According to r2SCAN, BaCoRhGe2 (I-4m2) has a DOS within ~0.2 eV of E<sub>F</sub> of 0.293 states/eV per atom, a direction-averaged Drude plasma frequency of 2.833 eV, an ω<sub>p</sub> (basal plane) of 2.427 eV, a c-axis unscreened plasma energy of 3.506 eV, a direction-averaged ρλ of 31.95 10⁻¹⁶ Ω m² and a basal-plane ρλ of 38.38 10⁻¹⁶ Ω m². According to MS2, RuRh<sub>3</sub> (P4/mmm) has a DOS within ~0.2 eV of E<sub>F</sub> of 1.164 states/eV per atom and an average Fermi velocity of 5.048 10⁵ m/s. At the HSE06 level, Co<sub>2</sub>ZnSn (Fm-3m) shows a DOS within ~0.2 eV of E<sub>F</sub> of 0.508 states/eV per atom, a spin polarisation of the electronic states near the Fermi level of -70.87 % and a highest spin moment of any atom of 1.792 μ_B. According to PBEsol, palladium ditelluride (P-3m1) (+2% strain applied along the [11-20] axis) has a DOS within ~0.2 eV of E<sub>F</sub> of 0.488 states/eV per atom, an average Fermi velocity of 6.560 10⁵ m/s, a strain energy of 2.426 meV per atom and a stress along the uniaxial loading direction (positive for tension) of 1.643 GPa. At the vdW-DF-C09 level, CoNiGeSi<sub>3</sub> (R3m) (+1.6% strain applied along the [0001] axis) shows a DOS within ~0.2 eV of E<sub>F</sub> of 0.195 states/eV per atom, a strain energy of 2.024 meV per atom and a stress along the uniaxial loading direction (positive for tension) of 2.802 GPa. According to SCAN+rVV10, TiRhNi2 (I4/mmm) (on the lattice of TiRhCu2) has a DOS within ~0.2 eV of E<sub>F</sub> of 0.596 states/eV per atom, an average Fermi velocity of 2.826 10⁵ m/s, a spin polarisation of the electronic states near the Fermi level of -45.67 % and a highest spin moment of any atom of 0.562 μ_B. According to MS-B86bl, Hf<sub>2</sub>GaC (R-3m) (+1.5% strain applied along the [11-20] axis) has a DOS within ~0.2 eV of E<sub>F</sub> of 0.277 states/eV per atom and an average Fermi velocity of 6.516 10⁵ m/s. At the PBEsol level, Zr<sub>3</sub>TaNi<sub>2</sub> (Fmm2) shows a DOS within ~0.2 eV of E<sub>F</sub> of 0.912 states/eV per atom, a modulus of rigidity (Hill average) of 37.97 GPa, a Young's modulus (Voigt–Reuss–Hill average) of 105.2 GPa, a direction-averaged Drude plasma frequency of 3.397 eV, a direction-averaged ρλ of 13.79 10⁻¹⁶ Ω m² and a Poisson's ratio (Hill) of 0.385. At the optB88-vdW level, Ta<sub>6</sub>O (C2/m) ((001)-plane biaxial strain: -2.4%) shows a DOS within ~0.2 eV of E<sub>F</sub> of 0.541 states/eV per atom. At the r2SCAN level, LaAuAl3 (I4mm) shows a DOS within ~0.2 eV of E<sub>F</sub> of 0.238 states/eV per atom, a direction-averaged Drude plasma frequency of 4.189 eV, an ω<sub>p</sub> (basal plane) of 4.282 eV, a c-axis unscreened plasma energy of 3.997 eV, a direction-averaged ρλ of 22.40 10⁻¹⁶ Ω m² and a basal-plane ρλ of 21.98 10⁻¹⁶ Ω m². At the PBEsol level, MoPt (P-6m2) shows a DOS within ~0.2 eV of E<sub>F</sub> of 0.750 states/eV per atom, an average Fermi velocity of 5.710 10⁵ m/s, a direction-averaged Drude plasma frequency of 7.027 eV, an ω<sub>p</sub> (basal plane) of 7.197 eV, a c-axis unscreened plasma energy of 6.673 eV and a direction-averaged ρλ of 6.388 10⁻¹⁶ Ω m². According to vdW-DF3-opt1, SnGe (P-3m1) (P = 2 GPa) has a DOS within ~0.2 eV of E<sub>F</sub> of 0.233 states/eV per atom and an average Fermi velocity of 4.655 10⁵ m/s. At the BLYP level, TiCuZnAl (Pmmm) shows a DOS within ~0.2 eV of E<sub>F</sub> of 0.772 states/eV per atom and an average Fermi velocity of 3.372 10⁵ m/s. According to LDA, SrCa<sub>2</sub>LaRh (P4/mmm) has a DOS within ~0.2 eV of E<sub>F</sub> of 0.840 states/eV per atom. According to HSE06, LaCuO (P4/nmm) (using the LaAuO cell parameters) has a DOS within ~0.2 eV of E<sub>F</sub> of 0.175 states/eV per atom. At the LDA level, YCo3B2 (P6/mmm) shows a DOS within ~0.2 eV of E<sub>F</sub> of 0.523 states/eV per atom. According to PBEsol, CaMgAu<sub>2</sub>Al (I-4m2) has a DOS within ~0.2 eV of E<sub>F</sub> of 0.487 states/eV per atom, a modulus of rigidity (Hill average) of 17.43 GPa, a Young's modulus (Voigt–Reuss–Hill average) of 48.47 GPa, a C11 of 77.76 GPa, a C12 of 65.98 GPa and a C13 of 68.75 GPa. According to LDA+U, EuPtSn<sub>2</sub>Si (I4mm) has a DOS within ~0.2 eV of E<sub>F</sub> of 0.276 states/eV per atom, a spin polarisation of the electronic states near the Fermi level of 1.46 % and a highest spin moment of any atom of 6.744 μ_B. According to r2SCAN, VCu (Cmmm) has a DOS within ~0.2 eV of E<sub>F</sub> of 1.031 states/eV per atom and an average Fermi velocity of 2.858 10⁵ m/s. According to LDA (VWN), TaInS<sub>2</sub> (P-6m2) (+2.4% strain applied along the [0001] axis) has a DOS within ~0.2 eV of E<sub>F</sub> of 0.386 states/eV per atom and an average Fermi velocity of 4.980 10⁵ m/s. At the r2SCAN-L level, LuNi<sub>4</sub>Au (F-43m) (using the HfNi<sub>4</sub>Au cell parameters) shows a DOS within ~0.2 eV of E<sub>F</sub> of 0.971 states/eV per atom. According to r2SCAN, SrNiRuGe<sub>2</sub> (I-4m2) has a DOS within ~0.2 eV of E<sub>F</sub> of 0.324 states/eV per atom. At the PBEsol level, Ti<sub>2</sub>Ir<sub>3</sub>Al (P4/mmm) shows a DOS within ~0.2 eV of E<sub>F</sub> of 0.603 states/eV per atom, a modulus of rigidity (Hill average) of 111.9 GPa, a Young's modulus (Voigt–Reuss–Hill average) of 291.8 GPa, a C11 of 449.1 GPa, a C12 of 123.7 GPa and a C13 of 180.1 GPa. At the BLYP level, LaRuCoAs<sub>2</sub> (I-4m2) shows a DOS within ~0.2 eV of E<sub>F</sub> of 0.657 states/eV per atom.